Simulation summary

We ran DFT-PBEsol on CuAg3Zn2Si2S8 [P1] (-2% uniaxial strain along [010]) and found that its me* is 0.20 m_e. When TlAg₂Se₂ [No. 139] (constrained to the Cu₂TlSe₂ lattice) is calculated with DFT-PBEsol, the calculated band gap is 0.0 eV. When EuAu [Cmcm] (+0.8% biaxial strain in the (001) plane) is calculated with DFT-PBEsol, the a-axis lattice constant is 4.053 Å, the length of lattice vector b is 11.19 Å, the length of lattice vector c is 4.556 Å, the mass density is 11.22 g/cm3, the nearest-neighbor distance averaged over all atoms is 3.015 Å and the d_min(Au–first shell) is 2.913 Å. When LuCaNaH₆ [No. 174] (+1.6% biaxial (112̄0) strain at constant perpendicular cell length) is calculated with PBEsol+D3(BJ), the calculated direct band gap is 3.439 eV.